When a Zn atom (neighbours O at 1.90, 1.94 and 2.01 Å; nearest metal Ga at 2.86 Å; 1.89 Å from the defect) at an O vacancy holding one H (charge 0; as H on metal; the missing O was bonded to 1 Ga and 2 Zn; nearest metals Ga at 1.6 Å, Zn at 1.9 Å, Zn at 1.9 Å, Zn at 2.9 Å and Ga at 3.2 Å) in amorphous Ga-Zn oxide (Ga:Zn = 1:5) is calculated with HSE06 on r²SCAN geometries (remark: not checked against measurements; a learned potential made the glass; it may ionize in a larger cell; the isotropic part lacks core polarization; this form is never the stable one in HSE06), the isotropic ⁶⁷Zn hyperfine coupling is 126 MHz, the principal ⁶⁷Zn hyperfine value (smallest in size) is 118 MHz, the principal ⁶⁷Zn hyperfine value (middle in size) is 120 MHz and the principal ⁶⁷Zn hyperfine value (largest in size) is 141 MHz.